First-principles data

BaLaMnH6 in F-43m was studied in r2SCAN meta-GGA, where its volume per atom equals 12.1 A^3/atom.
CuRa in R3̄m, rhombohedral was studied in optB86b-vdW, where its volume per atom equals 36.1 A^3/atom.
Within r2SCAN meta-GGA, ThTcSi in Pnma is found to have a volume per atom of 19.5 A^3/atom.
PdAu5Cd in Cm was studied in r2SCAN meta-GGA, where its volume per atom equals 17.4 A^3/atom.